the aqueous cleavage of the Si-N bond of Si(NHSiH3)3-NH2 (a cluster model of silicon nitride) by water (helped by ethylenediamine) (3 further explicit waters, etchant at 1 mol/L, associative path) was studied in PBE0-D3(BJ)/SMD//B3LYP-D4 (remark: this method missed its lab check; ωB97M-V's Si-N barriers are far below those from measured etch rates), where its overall free-energy barrier ΔG‡ (25 °C, largest climb from the reactants or any earlier minimum) equals 57.8 kJ mol⁻¹ and its log10 of the Eyring rate constant per bond (s⁻¹) at 25 °C and 1 M etchant equals 2.7. Within scalar-relativistic LDA, a neutral Li atom interacting with a neutral Ar atom in vacuum (lowest electronic state found, head-on collision, by centre-of-mass energy) (remark: not checked against measurements) is found to have a minimum internuclear distance at a collision energy of 1 eV of 1.757 Å, a minimum internuclear distance at a collision energy of 3 eV of 1.510 Å, a minimum internuclear distance at a collision energy of 10 eV of 1.228 Å, a minimum internuclear distance at a collision energy of 30 eV of 0.949 Å, a minimum internuclear distance at a collision energy of 100 eV of 0.620 Å and a minimum internuclear distance at a collision energy of 300 eV of 0.4116 Å.